HSE06 gives Ga substituting for Sn (next to 6 Ag and 6 Sn) in Au2Ag7Sn3 [Amm2] (1 in 9) a density of states within about 0.4 eV of the Fermi level of 0.262 states/eV per atom.

SevenNet-l3i5 (machine-learned potential) predicts that monoclinic Au4Ag3Cd2 [No. 12] has an elastic Debye temperature of 118.0 K.

r2SCAN gives a neutral phosphorus vacancy defect in tetragonal AcZn2PN4 [No. 121] (32-atom supercell) a theoretical widest gap near the Fermi level of 0.365 eV and a theoretical gap between filled and empty levels of 0.000 eV.

HSE06 gives the (11-20) face of trigonal Mg6Pd2Cu [No. 164] (9.1 Å thick layer) a theoretical band gap of 0.00 eV.

r2SCAN predicts that the (11-20) face of rhombohedral YInSe3 [No. 161] (3.5 Å thick layer) has an ionization energy of 4.74 eV.

PBEsol gives orthorhombic MoReS2Te2 [No. 44] a volume of 21.2 Å³ per atom.

r2SCAN gives monoclinic Pb2HfZr5O14 [No. 6] an electron effective mass of 1.03 electron masses.

HSE12s predicts that AlB2SbAs2 [Cm] (remark: doubtful: it relaxed to a cell whose proportions differ from the given one's by over 8%) has a density of states within about 0.4 eV of the Fermi level of 0.057 states/eV per atom.

HSE06 predicts that neutral aluminum on the phosphorus site (next to 4 Al) in trigonal GaAl5N4P2 [No. 156] (36-atom supercell) has a theoretical gap between filled and empty levels of 0.000 eV.

PBEsol gives Ga substituting for Si in CaRh2Si2 [I4/mmm] (1 in 10) a density of states within about 0.4 eV of the Fermi level of 0.350 states/eV per atom.

LDA predicts that Zr substituting for Bi in NiPtBi2O8 [P2/m] (1 in 4) (remark: doubtful: it includes the strain energy of another functional's geometry) has a substitution energy of -8.01 eV.

DD-RSH-CAM predicts that a neutral oxygen vacancy defect (site 1 of 4) in orthorhombic CdSnGe2O7 [No. 74] (44-atom supercell) has a theoretical widest gap near the Fermi level of 2.392 eV and a theoretical gap between filled and empty levels of 2.392 eV.